Calculated properties

ordered W0.625Mo0.375 [No. 123] by r²SCAN (remark: doubtful) => density of states within about 0.2 eV of the Fermi level 0.428 states/eV per atom
(010) MnRhP surface [No. 62], slab thickness = 7.2 Å by HSE06 => density of states within about 0.2 eV of the Fermi level 0.325 states/eV per atom, spin polarisation near the Fermi level -0.40 %
SrMg2Ag2Sn2 [R-3m], (10-10) surface, 6.8 Å film by HSE06 => density of states within about 0.2 eV of the Fermi level 0.388 states/eV per atom
Rh4Pt [No. 87] by vdW-DF3-opt1 => density of states within about 0.2 eV of the Fermi level 1.458 states/eV per atom